| crystal | system | theory | remark | assigned motion's contribution to the vibrational band [%] |
|---|---|---|---|---|
| α-cristobalite SiO2(101) surface with 4.9 single silanol groups per nm² | band of the torsion of OH bonded to Si (mixed with the bend of OH bonded to Hf; the lower in wavenumber of 2 such; one mode per cell) at the reacting site before the step O-Hf(C5H5)(OH)2* + H2O → O-Hf(OH)3* + CpH (earlier: HfCp(NMe2)3 binds at O-H and loses NMe2 as HNMe2, then H2O replaces the grafted group's NMe2 with OH, releasing HNMe2 (twice)), 1.6 nm² cell | r2SCAN+rVV10 | less sure, as it couples to atoms that were held | 54 |